First-principles data

At the LDA level, the neutral Ga self-interstitial (Ga_{i}) in LiGaAs2O7 (space group C2, No. 5) (33-atom host supercell, chemical potentials taken from the elemental phases) (remark: doubtful: it includes the strain energy of another functional's geometry) shows a defect formation energy of 0.89 eV. At the r2SCAN level, Ti3Co2Cu (space group P-3m1, No. 164) shows an atomic volume of 13.7 Å³/atom. At the r2SCAN+D3(BJ) level, Sb substituting for Te (site 1 of 2) in Hf4SnSe8Te2 (space group P3m1) (1 in 6) shows a substitution energy E_sub of 1.59 eV. According to vdW-DF2, Ni2CuAl4(11-20) surface (space group R3m, No. 160) (film thickness 4.1 Å) (remark: doubtful: it includes the strain energy of another functional's geometry) has a surface energy per unit area of 0.87 J m⁻². According to r2SCAN, the neutral Se vacancy (V_{Se}) (next to 1 Ga and 1 In) in InGaSe3 (space group Cc, No. 9) (30-atom host supercell, chemical potentials taken from the elemental phases) has a defect formation energy of 1.44 eV. At the HISS+SOC level, PbCd3S4(010) surface (space group Cm, No. 8) (film thickness 10.5 Å) shows a computed energy gap of 2.61 eV. At the PET-OMat-S (machine-learned potential) level, Cs2HgSnTe4 (space group I-42m, No. 121) (remark: without LO-TO splitting) shows a highest Γ-point phonon frequency of 180 cm^-1. According to SevenNet-l3i5 (machine-learned potential), CaRu2GeAs (space group I4mm, No. 107) has a formation enthalpy of -0.61 eV per atom.